Calculated properties

Q: What does r2SCAN+rVV10 give for Na4SnSe4 in P-42_1c?
A: The mean atomic volume is 26 A^3/atom.

Q: What does G0W0@r2SCAN (with r2SCAN's spin-orbit coupling added) give for Zn2BeTe3 in Cc?
A: The minimum vertical band gap from one-shot GW with spin-orbit coupling is 2.96 eV and the calculated energy difference between the lowest direct and fundamental quasiparticle gaps (G₀W₀ including spin–orbit coupling) is 0.05 eV.

Q: What does r²SCAN give for the (1-10) surface of Zn23N16 in P1?
A: The surface energy per unit area is 1.0 J/m².

Task: estimate the r²SCAN result for Mg2Zr5Ta2N10 in R-3m.
Answer: magnetization M 0.0 μB per atom

Task: estimate the r2SCAN+rVV10 result for LiTlBa2Mg4W2O8(PO4)4 in R3.
Answer: mean atomic volume 12 A^3/atom

Q: What does TASK give for Dy2O2Se in P-3m1 (remark: 4f levels left out)?
A: The calculated min. direct gap minus Eg (TASK mGGA) is 0.45 eV.

Q: What does r2SCAN+rVV10 give for Ta2SiTe4 in P-1?
A: The mean atomic volume is 26 A^3/atom.

Task: estimate the HSE06 with spin-orbit coupling result for CsTh2As2P in P6_3mc.
Answer: calculated band-gap energy 1.2 eV

Q: What does r²SCAN give for TaPt2 in Cmcm?
A: The volumetric mass density is 19.62 g/cc, the energy relative to competing phases is -64 meV per atom, the cohesion energy is 7.26 eV atom⁻¹ and the electronic density of states at the Fermi level N(EF) is 0.35 per eV per atom.

Task: estimate the r2SCAN+rVV10 result for the (100) surface of Nb3SeS3 in P2_1/m.
Answer: surface energy per unit area 0.9 J/m²

Q: What does r²SCAN give for BaLaMgWO5N in P1?
A: The bulk modulus B0 is 132 GPa.

Task: estimate the r²SCAN result for TiMoN2 in P63/mmc.
Answer: bulk modulus B0 322 GPa

Q: What does r²SCAN give for the (001) surface of Co9GeSi2 in Pmmn?
A: The electron work function is 4.8 eV.

Task: estimate the r²SCAN result for calcium thiosilicate in Fd-3m.
Answer: calculated band-gap energy 1.1 eV

Q: What does r²SCAN give for BaIrSn3 in I4mm?
A: The magnetization M is 0.0 μB per atom.

Task: estimate the r²SCAN result for the (11-20) surface of Ir3CuGa6 in P3m1.
Answer: electron work function 4.8 eV